| formula | case | method | effective CN of Hf | average bond length l_av of Hf [Å] | effective CN of O | average bond length l_av of O [Å] | effective CN of S | average bond length l_av of S [Å] |
|---|---|---|---|---|---|---|---|---|
| antipolar orthorhombic (Pbca) HfO2 with S on 3.12% of the anion sites | Hf32O62S2 supercell, zero stress | r²SCAN+rVV10 | 6.7 | 2.142 | 3.4 | 2.137 | 3.6 | 2.474 |